| formula | space group | functional | result |
|---|---|---|---|
| marcasite-type OsP2(101) slab | #58 | r2SCAN meta-GGA | work function 5.06 eV |
| BaMn2F6(10-11) slab | #162 | r²SCAN+U | surface energy per unit area 0.43 J m⁻² |